Simulation summary

With r²SCAN+rVV10, we obtain for zinc blende AlN with C on 2.08% of the anion sites and O on 2.08% of the anion sites (stress-free, Al48CN46O cell) (remark: not checked against measurements) an a-axis lattice constant of 4.370 angstrom.
Calculations on polar orthorhombic (Pca21) ZrO$_2$ with Y on 6.25% of the cation sites and W on 3.12% of the cation sites (stress-free, one quasi-random Zr29Y2WO64 cell) with r²SCAN+rVV10 (remark: not checked against measurements) yield an a-axis lattice constant of 5.280 angstrom, a b-axis lattice constant of 5.073 angstrom and a c lattice parameter of 5.095 angstrom.
Measurements on W5Si3 (I4/mcm) find a = 9.604, c = 4.97 Å (W5Si3 type, tI32). Calculations on W$_5$Si$_3$ (space group I4/mcm) (W5Si3-type structure) with RPBE yield a cell parameter a of 9.704 angstrom and a unit-cell parameter c of 4.996 angstrom.
Calculations on Zr-substituted ZnO in the rocksalt structure (cation-site occupancy: 4.17% Zr, 4.17% compensating vacancies) (stress-free, one quasi-random Zn44Zr2O48 cell) with DFT-PBEsol (remark: not checked against measurements) yield an a-axis lattice constant of 4.273 angstrom.
With r²SCAN+rVV10, we obtain for wz-Zn$_{0.67}$Mg$_{0.33}$O with a cation-site Sr concentration of 16.7% (stress-free, one quasi-random Zn24Mg16Sr8O48 cell) (remark: not checked against measurements) an a-axis lattice constant of 3.362 angstrom and a c lattice parameter of 5.245 angstrom.
With DFT (LDA), we obtain for TiO$_2$ in the rutile structure with Ti partially replaced by Mg and W (1 and 1, respectively, in 16 formula units) (lowest arrangement found, stress-free, space group Fmm2, the ideal rutile cell's axes a ≤ b) (remark: not checked against measurements) an a-axis lattice constant of 4.565 angstrom, a b-axis length of 4.565 angstrom, a unit cell parameter c of 2.927 angstrom, a V/f.u. of 30.50 Å3 and a max. cell-angle deviation from 90° of 0.2 deg.
Calculations on NbAl$_3$ (space group I4/mmm) (D022 structure, under a constant hydrostatic pressure of 8 GPa) with DFT-r2SCAN yield a cell parameter a of 3.767 angstrom and a unit-cell parameter c of 8.414 angstrom.
Calculations on a superlattice of alternating (111) layers of perovskite CaTiO$_3$ and CaHfO$_3$ (2 and 2 cation planes in turn, stress-free, space group Pc, pseudocubic axes a ≤ b ≤ c) with DFT (LDA) (remark: not checked against measurements) yield an a-axis lattice constant of 3.844 angstrom, a b-axis length of 3.861 angstrom, a unit cell parameter c of 3.861 angstrom, a V/f.u. of 57.27 Å3, an average cation–anion–cation bond angle between linked octahedra of 148.6 deg and a max. cell-angle deviation from 90° of 1.7 deg.
With r²SCAN+rVV10, we obtain for NaCl-type BaO with 1 Mg substituted for Ba per 16 formula units (stress-free, space group R3m, pseudocubic axes a ≤ b ≤ c) (remark: not checked against measurements) an a-axis lattice constant of 5.491 angstrom, a b-axis length of 5.491 angstrom, a unit cell parameter c of 5.491 angstrom, a V/f.u. of 41.39 Å3 and a max. cell-angle deviation from 90° of 0.3 deg.
Calculations on Mg/Mo co-doped rocksalt GaN with 6.25% Mg and 2.08% Mo on the cation sites (stress-free, one quasi-random Ga44Mg3MoN48 cell) with r²SCAN+rVV10 (remark: not checked against measurements) yield an a-axis lattice constant of 4.223 angstrom.
With DFT-r2SCAN, we obtain for Ti/C co-doped AlN (8.33% Ti on metal sites, 8.33% C on anion sites) constrained to the flat-layered hexagonal geometry (stress-free, one quasi-random Al44Ti4C4N44 cell) (remark: not checked against measurements) an a-axis lattice constant of 3.319 angstrom and a c lattice parameter of 4.176 angstrom.
With DFT-PBEsol, we obtain for vacancy-compensated Zr-doped AlN in the layered hexagonal phase, kept flat, with 6.25% Zr and 2.08% vacancies per cation site (clamped to the wurtzite phase's (0001) plane at -3% biaxial strain, one quasi-random Al44Zr3N48 cell) (remark: not checked against measurements) an a-axis lattice constant of 3.063 angstrom and a c lattice parameter of 4.633 angstrom.
With DFT-r2SCAN, we obtain for zb-GaN:Li,Hf with Li on 4.17% and Hf on 8.33% of cation sites (stress-free, one quasi-random Ga42Hf4Li2N48 cell) (remark: not checked against measurements) an a-axis lattice constant of 4.541 angstrom.
Calculations on zb-GaN:Mg,Sn with Mg on 25% and Sn on 25% of cation sites (stress-free, one quasi-random Ga24Mg12Sn12N48 cell) with DFT-r2SCAN (remark: not checked against measurements) yield an a-axis lattice constant of 4.659 angstrom.
With DFT-HSE06, we obtain for polar orthorhombic (Pca21) Hf$_{0.5}$Zr$_{0.5}$O$_2$ with Mg on 6.25% of the cation sites and W on 6.25% of the cation sites (stress-free, one quasi-random Hf14Zr14Mg2W2O64 cell) (remark: not checked against measurements) an a-axis lattice constant of 5.254 angstrom, a b-axis lattice constant of 5.022 angstrom and a c lattice parameter of 5.060 angstrom.
With DFT-r2SCAN, we obtain for Mg/W co-doped rocksalt AlN with 12.5% Mg and 4.17% W on the cation sites (stress-free, one quasi-random Al40Mg6W2N48 cell) (remark: not checked against measurements) an a-axis lattice constant of 4.093 angstrom.